Computed values

Hg<sub>6</sub>Tl [R-3] by r2SCAN+rVV10 => magnetic moment 0.00 μB/atom
Ni<sub>3</sub>Si<sub>4</sub> [R-3m], point defect Li<sub>i</sub> by r2SCAN (remark: with one Ni atom pushed out of its site) => intercalation voltage for one added Li atom 0.30 V, relaxation volume Ω<sub>rel</sub> of an interstitial lithium atom 11.4 Å3
(210) HfZrZn<sub>2</sub> surface [Fm-3m] by r2SCAN => WF 3.99 eV
(010) Ga<sub>3</sub>SbTe<sub>3</sub> surface [Cm] by r2SCAN (remark: on (010), next to Ga and Te) => r2SCAN E<sub>act</sub> for surface dissociation of H<sub>2</sub> (gas-phase initial state) 0.611 eV, dissociative chemisorption energy of H<sub>2</sub> with fragments on neighbouring sites at the r²SCAN level 0.54 eV, E<sub>TS</sub>(H<sub>2</sub> dissociation, r²SCAN) 0.61 eV
(10-12) SrY<sub>2</sub>Se<sub>3</sub> surface [P-3m1] by r2SCAN (remark: on (10−12), next to Y) => dissociation barrier of adsorbed NH<sub>3</sub> (r2SCAN) 1.37 eV, r2SCAN E<sub>act</sub> for surface dissociation of NH<sub>3</sub> (gas-phase initial state) 0.47 eV, dissociative chemisorption energy of NH<sub>3</sub> with fragments on neighbouring sites at the r²SCAN level -1.09 eV, E<sub>TS</sub>(NH<sub>3</sub> dissociation, r²SCAN) 0.467 eV
MgZn4O5 [Cmc21], (010) surface by r2SCAN => VBM depth below vacuum 5.78 eV
Fe3GaSn2 [P6/mmm] by r2SCAN => ΔH<sub>f</sub> 0.00 eV per atom
Cu<sub>7</sub>Al [Fm-3m] by r2SCAN => volumetric mass density 8.32 g/cc, decomposition energy (negative if stable) 9 meV/atom, atomisation energy per atom 3.95 eV per atom, D(E<sub>F</sub>) 0.25 per eV per atom